interstitial O near the interface of amorphous Al2O3 on bixbyite In2O3(001), 0.0 Å into the amorphous Al2O3 from interface 2, bonded to 1 Al + 1 In + 1 O at charge +2, bonded to 4 In at charge -2
functional: DFT (r2SCAN)
remark: one site in one model; the glass itself may hold the carrier; not converged with the cell's size; the same calculation in HSE06 missed its lab check
ε(+2/0) − E$_{VBM}$ of bixbyite In$_{2}$O$_{3}$: 0.60 eV